Simulation summary

formula & case & theory & remark & share of the valence band maximum on layer 6 from the bottom [%] & conduction band minimum relative to the vacuum above (at K) [eV] & share of the conduction band minimum on layer 1 from the bottom [%] & share of the conduction band minimum on layer 2 from the bottom [%] & share of the conduction band minimum on layer 3 from the bottom [%] & share of the conduction band minimum on layer 4 from the bottom [%] \\
\hline
MoS2 6-layer with stacking sequence AbA/BcB/CaC/BcB/CaC/AbA & stacking listed bottom to top, anions in uppercase & r2SCAN+rVV10 & not checked against measurements & 7 & -4.550 & 100 & 0.00 & 0.00 & 0.00 \\